First-principles data

[r2SCAN] Ta2N (space group P-31m), P trapped at a vacancy of N, the lowest of the inequivalent N sites, P next to 6 Ta: ħω_min of the three P normal modes (frozen host) = 61 meV, second-lowest of the three local vibrational mode energies of P (host atoms fixed) = 61 meV, energy of the highest of the three local vibrational modes of P in a frozen host lattice = 61 meV
[r2SCAN] VSi2 (space group P6222), P trapped at a vacancy of Si, P next to 5 V and 9 Si: ħω_min of the three P normal modes (frozen host) = 35 meV, second-lowest of the three local vibrational mode energies of P (host atoms fixed) = 36 meV, energy of the highest of the three local vibrational modes of P in a frozen host lattice = 40 meV